First-principles data

* polar orthorhombic (Pca21) Hf0.5Zr0.5O2 with Gd on 12.5% of the cation sites and Nb on 12.5% of the cation sites, stress-free, one quasi-random Hf12Zr12Gd4Nb4O64 cell, lowest unconstrained path found for polarization reversal in 32 formula units: r2SCAN (remark: not checked against measurements) transition-state energy for polarization switching, relative to the initial polar state 9.9 meV per formula unit
* Mg-Zr co-doped wurtzite AlN with 8.33% Mg and 8.33% Zr on the cation sites, stress-free, one quasi-random Al40Mg4Zr4N48 cell, uniform polarization reversal through the layered hexagonal structure: LDA (remark: not checked against measurements) transition-state energy for polarization switching, relative to the initial polar state 120.4 meV per formula unit, energy difference between the reversed and initial states at fixed dopant positions 3.1 meV per formula unit, P_s along c (ΔP/2) 123.8 μC/cm2
* Pca2₁ HfO2 with 3.12% Ti on the cation sites, stress-free, one quasi-random Hf31TiO64 cell, uniform polarization reversal through the tetragonal structure: r2SCAN (remark: not checked against measurements) transition-state energy for polarization switching, relative to the initial polar state 75.5 meV per formula unit, energy difference between the reversed and initial states at fixed dopant positions 0.0 meV per formula unit, P_s along c (ΔP/2) 51.8 μC/cm2
* Pca2₁ HfO2 with 6.25% Ce on the cation sites, (111) film at -3% biaxial strain, one quasi-random Hf30Ce2O64 cell, uniform polarization reversal through the tetragonal structure: r2SCAN (remark: not checked against measurements) transition-state energy for polarization switching, relative to the initial polar state 40.5 meV per formula unit, energy difference between the reversed and initial states at fixed dopant positions 12.1 meV per formula unit, P_s along c (ΔP/2) 54.8 μC/cm2